1. dissociation of adsorbed CH2NH2 into adsorbed CHNH2 and H on the Si/Ti-terminated Ti5Si3(0001) surface: r²SCAN+rVV10//rev-vdW-DF2 (remark: not checked against measurements; run without spin, with rev-vdW-DF2's change with spin added; the program warned about an electronic state) reaction energy at infinite separation of the adsorbed species -0.78 eV
2. GaN(0001), with OH on three in four of the top Ga atoms and H2O on the rest, etch step *Ga + *OH + HBr(g) → *Ga-Br + H2O(g) (HBr turning OH into H2O), 1.05 nm² cell: rev-vdW-DF2//r²SCAN+rVV10 (remark: not checked against measurements; other bonds change too; the polar slab has an unscreened field; the surface is metastable, as it has a lower form) energy change of reaction, separated reactants to products after desorption -0.43 eV, energy of reaction from the isolated reactants to the adsorbed products, without desorption -0.52 eV